compound; symmetry; system; method; remark; result
aqueous ionization of [VO₂(C₂H₄O₂)(H₂O)₃]⁺ to [VO(C₂H₃O₂)(OH)₂(H₂O)] and H⁺ accompanied by H₂O loss; -; ligand, in any protonation state: acetate; r2SCAN-D4/SMD//B3LYP-D4 with no outer waters and a literature proton hydration energy; "the same calculation in ωB97M-V/SMD missed its lab check; the method's mean absolute error on like measurements is 4.0 log units"; −log₁₀ K_a (T = 25 °C) -7.2
MeOH adsorbed on α-quartz SiO2(0001) with 9.7 geminal silanols per nm²; -; coverage 0.70 per nm², intact; rev-vdW-DF2//r2SCAN+rVV10; the same calculation in r2SCAN+rVV10 missed its lab check; adsorption energy E_ads (negative = exothermic) -0.61 eV
vapor-phase Ru(CO)₂(N₂) splitting into neutral Ru(CO)₂ and N₂ fragments; -; -; B2GP-PLYP-D3(BJ)//ωB97X-D3(BJ); not checked against measurements; bond dissociation energy (BDE) at 0 K 0.93 eV
gas-phase dissociation Ta(OEt)5 → Ta(OEt)4 + OEt; -; -; B2GP-PLYP-D3(BJ)//ωB97X-D3(BJ); "not checked against measurements; a structure keeps a stray imaginary mode"; bond dissociation energy (BDE) at 0 K 4.63 eV
bare Rh(111); -; O atom (bonded to H and C) of intact adsorbed HCOOH, coverage 1.01 per nm²; r2SCAN ΔSCF on r2SCAN+rVV10 geometries; "not checked against measurements; at best metastable, as a reacted form is lower"; "O 1s CLS with the bare substrate's work function added, vs. gaseous HCOOH (O site bonded to H and C) -2.37 eV; initial-state part of the O 1s shift (relative to O bonded to H and C in gaseous HCOOH, after adding the adsorbate-free surface's work function) 1.01 eV; final-state (screening) part of the O 1s shift (relative to O bonded to H and C in gaseous HCOOH, after adding the adsorbate-free surface's work function) -3.38 eV"
reaction Cu(acac)2(g) + 2 [Al(N(CH3)2)3]2(g) + 4 H2(g) → CuAl2(s) + 2 Al(N(CH3)2)2(acac)(g) + 8 HN(CH3)2(g); -; acac: acetylacetonate; RPBE//rev-vdW-DF2; this method missed its lab check, putting depositions too far uphill; "electronic energy change of the reaction, ΔE -2.72 eV; reaction free energy at 200 °C with each gas at 1 bar -5.50 eV; reaction free energy at 300 °C with each gas at 1 bar -6.19 eV; reaction free energy at 400 °C with each gas at 1 bar -6.85 eV"
single interstitial Ni atom in a-Ni₅₀Zr₅₀; -; relaxed from the largest voids, mean over sites; r2SCAN; a learned potential made the glass; "Bader charge of Ni at rest -1.05 e; volume enclosed by the zero-flux surfaces around Ni at its equilibrium site 15.8 Å^3; local moment on the Ni atom at its resting site 0.0 μB; relaxed NN distance around Ni 2.36 angstrom"
N2 adsorbed on amorphous HfO2 with 6.7 OH per nm²; -; coverage 0.84 per nm², intact; rev-vdW-DF2//r2SCAN+rVV10; "not checked against measurements; one small patch, and a learned potential made the glass"; adsorption energy E_ads (negative = exothermic) -0.24 eV
an isolated pair of neutral Be and Ar atoms; -; lowest electronic state found, head-on collision, by centre-of-mass energy; scalar-relativistic r2SCAN; not checked against measurements; "minimum internuclear distance at a collision energy of 1000 eV 0.2715 angstrom; minimum internuclear distance at a collision energy of 3000 eV 0.1473 angstrom"
gaseous AlH⁻; -; doublet, anion of: aluminium monohydride; ωB97X-D3(BJ); more diffuse functions might bind the anion more; Al–H interatomic distance 1.694 angstrom
Br-adatom-covered hexagonal MoSi₂(101̄1) (Si-terminated); -; 1.07 nm² cell; RPBE//rev-vdW-DF2; "not checked against measurements; the surface itself rearranges; may be far too high, as forms that rebuild the surface were set aside"; mean formation energy per adsorbate at 11.2 per nm², against Br₂(g) -0.57 eV
H2O/2OH defect from one additional water molecule in amorphous In-Ga-Zn-O (cation composition 3:1:1); -; Fermi level at the conduction band minimum, against water vapour; HSE06; "a learned potential made the glass; not checked against measurements, and a related check on crystals missed; without dispersion"; "standard deviation over sites beside voids of the formation energy (charge 0, as two hydroxyls) 0.25 eV; standard deviation over sites beside voids of the formation energy (charge 0, as a whole molecule) 0.28 eV"
hydrogenated amorphous silicon nitride (SiN:H) with 20% H (modelled as Si44N62H26); -; one H2 molecule, at one cell's lowest site, centred 2.26 Å from the nearest atom of the undisturbed glass, closest contact H to H 2.25 Å; r2SCAN on r2SCAN+rVV10 geometries; "not checked against measurements; the glass is a bond-switching model"; insertion energy (from the gas phase, negative when bound) -0.07 eV
unsupported 4-cation-layer (100) slab cleaved from ferroelectric o-ZrO₂ (Pca21); -; polar axis c, in-plane lattice relaxed, with areas as cut, bare; r2SCAN+rVV10; "not checked against measurements; the k-mesh can miss a band edge"; "depth of the valence band maximum below the higher of the two surface vacuum levels 7.43 eV; ionization energy of the surface with the lower vacuum level 7.05 eV; electron affinity of the surface with the higher vacuum level 4.04 eV; electron affinity relative to the lower of the film's two vacuum levels 3.65 eV; calculated VBM–CBM gap (counting any surface states) 3.40 eV"
AlN; -; carbon-vacancy pair (C(N)–Va(N)), charge -1, spin 1/2, about Cs symmetry, nucleus: N with 4 Al at 1.87 to 1.90 Å, 1.9 Å from the atom with the most spin, mean of 2 alike; DD-PBE0 on HSE06 geometries; -; "isotropic ¹⁴N hfcc 15.2 MHz; ¹⁴N anisotropic hyperfine constant b (A∥ = a + 2b) 1.53 MHz; quadrupolar coupling constant C_Q for nitrogen-14 -0.13 MHz; local spin population from Voronoi analysis 0.034 electrons"
gas-phase dissociative ionization e⁻ + SiH3(tBu) → SiH2(tBu) + H⁺ + 2 e⁻; -; -; CCSD(T)//ωB97X-D3(BJ); not checked against measurements; thermochemical threshold at 0 K 17.54 eV
a-Si₃N₄ with mixed NH₂/NH termination (restructured, 3.4 NH₂ groups/nm² exchanged for F); -; 1.16 nm² cell; r2SCAN+rVV10; "from a provisional projection; one patch of a glass that a learned potential made"; "mean F-Si ICOHP for added fluorine bonded to 1 Si -8.80 eV; mean F-Si bond order (ICOBI) for added F bonded to 1 Si 0.66"
reactant complex of the gas-phase oxidative addition Ru(PhEt) + HCl → RuH(PhEt)Cl; -; "triplet; PhEt: ethylbenzene"; ωB97X-D3(BJ); -; "chlorine–hydrogen distance for the bond that the reaction cleaves 1.29 angstrom; bond order (Mayer) of the Cl–H bond broken on going from reactants to products 0.94; Ru-Cl bond distance (bond that forms during the reaction) 2.47 angstrom; Mayer bond order for the ruthenium–chlorine bond established in the course of the reaction 0.36; Ru-H bond distance (bond that forms during the reaction) 3.12 angstrom; Mayer bond order for the ruthenium–hydrogen bond established in the course of the reaction 0.00"
amorphous oxide with a metal composition of In:Ga:Zn = 1:1:4; -; "12 non-hydroxyl O atoms (those within 4 Å of the defect) at interstitial H (charge +1; as a hydroxyl; nearest metals Zn at 2.5 Å, Zn at 2.5 Å, In at 2.6 Å, Zn at 2.7 Å and In at 2.7 Å)"; r2SCAN; "not checked against measurements; a learned potential made the glass; includes a lasting rearrangement of the glass; without the cell's charged background, about 0.2 eV higher per unit of positive charge"; average initial-state O 1s BE shift vs. the same atoms in the defect-free cell 0.06 eV
dipolar dissociation (DD) channel e⁻ + AlH₂(SH) → [SH]⁻ + [AlH₂]⁺ + e⁻ (gas phase); -; -; CCSD(T)//ωB97X-D3(BJ); not checked against measurements; thermochemical threshold at 0 K 8.97 eV
(100) face of Si₀.₅Ge₀.₅ with a dimer reconstruction of 2×1 periodicity and one chemisorbed hydrogen per dimer atom; -; recoil ejection of SiH from the surface, kick along the outward normal to the group SiH as a whole, which has 3 Si-Ge bonds to the surface and whose Si lies 1.47 Å below the highest atom, 1.22 nm² cell at 0 K, one trajectory after a recoil of 8.318 eV; r2SCAN molecular dynamics; -; "perpendicular kinetic energy E_⊥ of SiH at 86.1 fs 0.97 eV; perpendicular kinetic energy E_⊥ of SiH at 107.34 fs 0.56 eV; perpendicular kinetic energy E_⊥ of SiH at 138.43 fs 0.34 eV"
a single Ru adatom on one layer of pseudomorphic Nb on Mo(110); -; -; r2SCAN+rVV10; the added element's arrangement is assumed; "shortest interatomic distance to Nb at the equilibrium adsorption site (lowest in energy) 2.41 angstrom; elevation above the unadsorbed surface's outermost atom at the energetically lowest site 1.81 angstrom; Bader charge in the ground-state adsorption site -0.91 e; unsigned Hirshfeld spin moment of the adatom in its ground-state adsorption site 0.00 μB"
gaseous Zr(vinyl)Cl3⁻; -; doublet, anion of: trichloro(vinyl)zirconium; ωB97X-D3(BJ); -; "minimum stockholder (Hirshfeld) spin population at an individual Cl atom 0.03; highest Hirshfeld-partitioned spin population at a single Cl center 0.04"
Rh₅Mg₂GeB₂; P4/mbm; r2SCAN structure; HSE06; -; "ρλ along the a axis at constant λ 37.5 ×10⁻¹⁶ Ω m²; ρλ along the c axis at constant λ 20.6 ×10⁻¹⁶ Ω m²; ρ·λ (constant-MFP model, with ρ taken as 3/Tr σ) 29.5 ×10⁻¹⁶ Ω m²"